First-principles data

Within r²SCAN, NaCl in Fm3̄m (in tension along [110], other stresses relaxed) (remark: past the first instability in r2SCAN) is found to have a distance between the Na-Cl neighbours that the load stretches most (at 28.7% tensile strain) of 3.180 Å, a distance between the Na-Cl neighbours that the load stretches most (at 30% tensile strain) of 3.201 Å, a distance between the Na-Cl neighbours that the load stretches most (at 32.5% tensile strain) of 3.245 Å, a distance between the Na-Cl neighbours that the load stretches most (at 35% tensile strain) of 3.289 Å and a distance between the Na-Cl neighbours that the load stretches most (at 37.5% tensile strain) of 3.334 Å.